Simulation summary

Formula; Space group; Case; Method; Result
Mg₂Ta₂V₂O₉; P3̄c1, no. 165; -; DFT (r2SCAN); net spin moment 0.00 μB/atom
HfZr₂TiO₈; P1̄, no. 2; temperature: 300; DFT (r2SCAN); "LTC in the direction of easiest heat flow at 300 K from the phonon Boltzmann equation at the r2SCAN level 6.76 W/mK; mean κ_lat at 300 K with no phonon–isotope scattering (r2SCAN phonon BTE) 6.23 W/mK; fractional four-phonon contribution to the inverse lifetime of heat-carrying phonons at 300 K from Boltzmann transport theory at the r2SCAN level 2.7 %; cutoff MFP giving half of the total lattice thermal conductivity at 300 K by the BTE with the r2SCAN meta-GGA 41.9 nm; r2SCAN phonon thermal conductivity in the a direction at 300 K from Boltzmann transport theory 5.38 W/mK; lattice thermal conductivity along the b axis at 300 K (BTE, r2SCAN) 6.55 W/mK"
YSc₂Au₃Sb₄; I4̄2d, no. 122; -; r2SCAN+rVV10; volume 22.7 Å³/atom
YBe₂VN₄; I4̄2m, no. 121; -; DFT (r2SCAN); volume 10.1 Å³/atom
Ta₄W₂ReB₂; Cmmm, no. 65; -; DFT (r2SCAN); net spin moment 0.00 μB/atom
CsHgGaSe₃; C2/c, no. 15; -; r2SCAN+rVV10; ΔHf -0.85 eV per atom
Cu₇Be₆; R3̄m, no. 166; -; anisotropic Eliashberg theory in PBEsol; Tc obtained by solving the anisotropic Eliashberg equations 0.6 K
(110) ordered InAs₀.₇₅P₀.₂₅ surface; Pmm2, no. 25; -; r2SCAN+rVV10; E_surf 0.87 J m⁻²
La4NiOs6Pt; R-3m; -; DFT (r2SCAN); bulk elastic modulus 173 GPa
InMo3Te3; P63/m; -; DFT (r2SCAN); "shear modulus μ 21 GPa; Young's modulus of elasticity 53 GPa"
DyCu₂Si₂; I4/mmm, no. 139; -; r2SCAN with the coupling to phonons; electronic heat capacity coefficient γel (r2SCAN functional) 3.30 mJ/(mol K²)
PbTi2GeO6; R3; -; DFT (r2SCAN); ε(0) 28.2